tetragonal Fe2B, (332) surface plane by DFT (r2SCAN) -> surface energy σ 2.83 J m⁻²
VSc2O4 in P-1 by DFT (r2SCAN) -> largest atomic magnetic moment 2.00 Bohr magnetons, magnetization 0.00 T, energy of the lowest non-ferromagnetic order relative to the ferromagnetic state -304 meV per magnetic atom
Ti18O17N13 in Amm2, (031) surface plane by DFT (r2SCAN) -> surface energy σ 0.96 J m⁻²
Sr2BeAs2 in P42/mcm by r2SCAN+rVV10 -> magnetization M 0.00 μ_B/atom
Ga5Ti8N4 in P-6m2 by DFT (PBEsol) -> shear modulus G 101 GPa, Young's modulus E 251 GPa
NaNbN2 in R3, interstitial He by DFT (r2SCAN) -> binding energy of a single interstitial He atom -0.05 eV, ΔV on adding one He atom 0.8 Å3, net spin moment change of the simulation cell after inserting one helium atom 0.00 Bohr magnetons
InFe15CaSi15O48 in P1 by r2SCAN+U -> ΔHf -2.47 eV/atom
CdOHF in P63mc, (10-10) surface plane by HSE06, as a correction to r2SCAN+rVV10 (remark: a learned potential puts a cut that couldn't be used 0.06 J/m² lower; the crystal distorts in a learned potential) -> ionisation energy calculated with HSE06 7.66 eV, E_vac − E_CBM (HSE06, most stable face) 3.76 eV
ordered Ta0.5Nb0.5S3 in P-1 by r2SCAN+rVV10 -> ΔHf -0.92 eV/atom
Ba22Rb2Si8O39 in P4/m by DFT (r2SCAN) -> ρ 5.52 g/cm³, E_hull (compound itself excluded from the hull) 31 meV per atom, atomization energy per atom 5.81 eV/atom
NaAuS2O8 in P21/c by DFT (r2SCAN) -> bulk modulus B 27 GPa
Mn2Sc3AlO8 in P21/m, neutral O vacancy, O-rich by r2SCAN+U -> formation energy E_f 6.46 eV